Calculated properties

ωB97M-V//ωB97X-D3(BJ) gives dissociative electron attachment to gas-phase Ni(OH)2 forming OH⁻ and Ni(OH) (remark: not checked against measurements) a thermodynamic threshold energy at 0 K of 2.32 eV.
RPBE//rev-vdW-DF2 predicts that the reaction Si2H6* → 2 SiH3* on Si-terminated ZrSi2(021) (axes c < a < b) (remark: DFT didn't follow the whole path) has a TS energy vs. gas-phase reactant of 0.40 eV.
r²SCAN+rVV10 predicts that a surface Ni atom (bonded to 6 Si, and to Zn of the adsorbate; 1.3 Å below the adsorbate-free surface's top heavy atom) beside reacted ZnMe2 (split into CH3Zn (on Ni and Si) and CH3 (on Si)) on clean (010) face of orthorhombic NiSi (Pnma, shortest axis b) (surface concentration Γ = 0.89 nm⁻²) (remark: the thin slab distorts; the surface is metastable, as it has a lower form; other products may be lower) has a d_min(Ni–Si) of 2.32 Å, a largest bonded Ni–Si distance of 2.50 Å and a surface–adsorbate Ni–Zn bond length of 2.76 Å.
rev-vdW-DF2 predicts that SiF2 on the bare ruthenium (0001) surface (molecular adsorption, coverage 0.99 nm⁻²) (remark: the same calculation in r2SCAN+rVV10 missed its lab check) has an adsorption energy, negative when adsorption is favourable of -2.76 eV.